DFT results

r2SCAN meta-GGA predicts that a cubic IrSi(110) slab (No. 198) has a γ_surf of 1.61 J m⁻².

r2SCAN meta-GGA predicts that hexagonal ScGeBO₅ (No. 194) has a cell volume per atom of 10.9 Å3/atom.

HSE06 hybrid DFT gives Ag3W2O8 (C2/m) a calculated minimum direct energy gap of 1.71 eV, a calculated electronic band gap Eg with SOC included of 1.66 eV, a mass per unit volume of 6.39 g/cm³ and an E_compound − E_competing phases of 68 meV per atom.

DFT (PBEsol) predicts that orthorhombic Ca₃Lu₂CrFe₄C₁₀ (No. 38) has a formation energy per atom of -0.14 eV/atom.

r2SCAN+rVV10, by a search for non-collinear orders predicts that rhombohedral Ba₂Hg₆Sc₃CrRu₄O₂₄ (No. 148) has a total magnetization from a noncollinear calculation of 0.70 μB per formula unit.

r2SCAN meta-GGA predicts that rhombohedral KBiTc₂O₆ (No. 146) has a bulk modulus B of 135 GPa.

r2SCAN meta-GGA predicts that orthorhombic La₂MnN₃ (No. 71) has a maximum local moment m_max of 2.93 μB, a magnetic polarization J of 0.00 T and an energy gain of the FM state over the most stable alternative spin configuration of -160 meV per magnetic atom.

r2SCAN+U gives CoMnBO5 (P21/c) a maximum local moment m_max of 2.53 μB, a magnetic polarization J of 0.00 T and an energy gain of the FM state over the most stable alternative spin configuration of -9 meV per magnetic atom.

r2SCAN meta-GGA gives Ca2(C2O4)(O2) (C2/m) an ε_elec from r2SCAN of 2.82. In the lab, Ca2(C2O4)(O2) (calcite, R-3c) shows an electronic permittivity of 2.683 (in the basal plane, extrapolated from visible refractive index, refractive index dispersion).

r2SCAN+U gives tetragonal TiTcO₄ (No. 109) a shear modulus of 102 GPa and an E of 268 GPa.

r2SCAN meta-GGA predicts that a monoclinic Pb₂Tc₃O₈(201̄) slab (No. 10) has a γ_surf of 0.93 J m⁻².

r2SCAN meta-GGA gives cubic RaI₂ (No. 225) a formation energy per atom of -2.05 eV/atom.